Computed values

HISS + transition-state theory with a kT/h prefactor predicts that a Si dangling bond backed by two O and one Si near the SiO2/Si(111) interface (1.4 Å into the amorphous SiO2 from interface 1, total charge 0, reaction: Si• + NH3 → Si-NH2 + H) (remark: one path at one site in one model; the bonds that change differ from those named; the released atom ends up bonded, not free; only one step of a longer route, starting from an intermediate; not checked against measurements) has a zero-point-corrected log10 of the reverse reaction rate in s⁻¹ at 125 °C of 8.1 and a zero-point-corrected log10 of the reverse reaction rate in s⁻¹ at 400 °C of 10.3.

r2SCAN + transition-state theory with a kT/h prefactor predicts that a Ge dangling bond (backed by two Si and one Ge) near the interface of SiO2 on relaxed Si0.5Ge0.5(001) (0.5 Å into the Si0.5Ge0.5 from interface 2, total charge 0, reaction: Ge• + NH3 → Ge-NH2 + H) (remark: one path at one site in one model; the bonds that change differ from those named; the released atom ends up bonded, not free; not checked against measurements) has a zero-point-corrected log10 of the reverse reaction rate in s⁻¹ at 125 °C of 8.8 and a zero-point-corrected log10 of the reverse reaction rate in s⁻¹ at 400 °C of 10.7.

RPBE + transition-state theory with a kT/h prefactor predicts that a Si₂Ge≡Si• centre near the HfO2/SiO2/Si0.75Ge0.25(001) interface, Si0.75Ge0.25 pseudomorphically strained to Si (0.4 Å into the Si0.75Ge0.25 from interface 1, the upper (001) face of Si0.75Ge0.25 against SiO2, total charge 0, reaction: Si-H + H2O → Si-OH + H2) (remark: one path at one site in one model; more than one step, with one saddle converged; the products have a lower arrangement; not checked against measurements) has a zero-point-corrected log10 of the reverse reaction rate in s⁻¹ at 125 °C of -2.7 and a zero-point-corrected log10 of the reverse reaction rate in s⁻¹ at 400 °C of 3.9.

HISS + transition-state theory with a kT/h prefactor predicts that a Sb_2O≡Ga• centre near the interface of Al2O3 on Ga-terminated GaSb(001) (0.2 Å into the GaSb from interface 1, the upper cation-terminated (001) face of GaSb against Al2O3, total charge 0, reaction: Ga• + H2O → Ga-OH + H) (remark: one path at one site in one model; the released atom ends up bonded, not free; more than one step, with one saddle converged; the products have a lower arrangement; not checked against measurements) has a zero-point-corrected log10 of the reverse reaction rate in s⁻¹ at 125 °C of 0.0 and a zero-point-corrected log10 of the reverse reaction rate in s⁻¹ at 400 °C of 5.5.

HISS + transition-state theory with a kT/h prefactor gives a single nitrogen vacancy near the interface of fully strained Al0.5Ga0.5N on (0001)-oriented GaN (1.0 Å into the Al0.5Ga0.5N from interface 1, the Ga face, (0001), of GaN against Al0.5Ga0.5N, total charge +2, reaction: H in the N vacancy → the vacancy + H on a nearby anion) (remark: one path at one site in one model; the products have a lower arrangement; not checked against measurements) a zero-point-corrected log10 of the reverse reaction rate in s⁻¹ at 125 °C of 2.7 and a zero-point-corrected log10 of the reverse reaction rate in s⁻¹ at 400 °C of 7.1.

r2SCAN+rVV10 + transition-state theory with a kT/h prefactor predicts that an O vacancy near the interface of amorphous Al2O3 on ZnO(11-20) (2.3 Å into the ZnO from interface 1, total charge 0, reaction: the O vacancy + H2 → 2 H on its cations) (remark: one path at one site in one model; more than one step, with one saddle converged; not checked against measurements) has a zero-point-corrected log10 of the reverse reaction rate in s⁻¹ at 125 °C of -3.5 and a zero-point-corrected log10 of the reverse reaction rate in s⁻¹ at 400 °C of 3.4.

HSE06 + transition-state theory with a kT/h prefactor gives a Si dangling bond bonded to two C atoms and one N atom near the interface between nitrided SiO2 and 4H-SiC(11-20) (0.6 Å into the 4H-SiC from interface 1, total charge 0, reaction: Si• + H2O → Si-OH + H) (remark: one path at one site in one model; the bonds that change differ from those named; not checked against measurements) a zero-point-corrected log10 of the reverse reaction rate in s⁻¹ at 125 °C of 1.5 and a zero-point-corrected log10 of the reverse reaction rate in s⁻¹ at 400 °C of 6.4.

LC-ωPBE + transition-state theory with a kT/h prefactor gives DB_In (back bonds to 2 As + 1 O) near the HfO2/InAs interface on the In-terminated (001) face of InAs (0.3 Å into the InAs from interface 1, the upper cation-terminated (001) face of InAs against HfO2, total charge 0, reaction: among the atoms of In• + HF, a step that breaks As-In and F-H and forms As-H) (remark: one path at one site in one model; a more direct path may be much lower; not checked against measurements) a zero-point-corrected log10 of the reverse reaction rate in s⁻¹ at 125 °C of 1.5 and a zero-point-corrected log10 of the reverse reaction rate in s⁻¹ at 400 °C of 6.4.

HSE06 + transition-state theory with a kT/h prefactor predicts that a regular Si-O bond near the interface of HfO2/nitrided SiO2 on Si(001) (1.4 Å into the amorphous SiO2 from interface 2, the first interface of SiO2 with HfO2, total charge 0, reaction: Si-O + H2O → Si-OH + H-O) (remark: one path at one site in one model; not checked against measurements) has a zero-point-corrected log10 of the reverse reaction rate in s⁻¹ at 125 °C of 7.3 and a zero-point-corrected log10 of the reverse reaction rate in s⁻¹ at 400 °C of 9.8.

LC-ωPBE + transition-state theory with a kT/h prefactor gives Ge_2O≡Ge dangling bond near the Ge(001)/SiO2 interface (0.6 Å into the Ge from interface 1, total charge 0, reaction: Ge• + NH3 → Ge-NH2 + H) (remark: one path at one site in one model; the bonds that change differ from those named; the released atom ends up bonded, not free; not checked against measurements) a zero-point-corrected log10 of the reverse reaction rate in s⁻¹ at 125 °C of 8.6 and a zero-point-corrected log10 of the reverse reaction rate in s⁻¹ at 400 °C of 10.6.

HSE06 + transition-state theory with a kT/h prefactor gives a near-interface Ga dangling bond with three As back-bonds at HfO2/GaAs(110) (1.0 Å into the GaAs from interface 1, the upper (110) face of GaAs against HfO2, total charge +1, reaction: Ga-H → bare Ga + H in a nearby bond) (remark: one path at one site in one model; the bonds that change differ from those named; not checked against measurements) a zero-point-corrected log10 of the reverse reaction rate in s⁻¹ at 125 °C of 9.7 and a zero-point-corrected log10 of the reverse reaction rate in s⁻¹ at 400 °C of 11.2.

r2SCAN + transition-state theory with a kT/h prefactor gives an As–As bonded As dangling bond with two further Ga back-bonds, close to the Al2O3-on-As-terminated GaAs(001) interface (1.6 Å into the GaAs from interface 2, the lower As-terminated (001) face of GaAs against Al2O3, total charge 0, reaction: As• + NH3 → As-NH2 + H) (remark: one path at one site in one model; the released atom ends up bonded, not free; an end point may not be fully relaxed; the bonds that change differ from those named; more than one step, with one saddle converged; not checked against measurements) a zero-point-corrected log10 of the reverse reaction rate in s⁻¹ at 125 °C of 1.2 and a zero-point-corrected log10 of the reverse reaction rate in s⁻¹ at 400 °C of 6.2.